First-principles data

r²SCAN+rVV10 predicts that Bi2Mg10Te7 in P21 has an enthalpy of formation of -0.79 eV per atom.

r²SCAN gives Zn3TiO5 in Pmn2_1, #31 a density of 5.42 g cm⁻³, a decomposition energy ΔE_d (compound minus competing phases) of 31 meV atom⁻¹ and a crystal binding energy relative to isolated atoms of 4.77 eV per atom.

r²SCAN predicts that Ti2Zn3Si in Pmm2, #25 has a net magnetic moment μ of 0.00 Bohr magnetons per atom.

r²SCAN predicts that LiCaP in P4/nmm, #129 has a mean atomic volume of 19.2 Å³/atom.